Calculated properties

Calculations on α-ZrNI (Pmmn) with r²SCAN+D3 yield an exfoliation energy normalised by in-plane area of 15.7 meV/Å^2.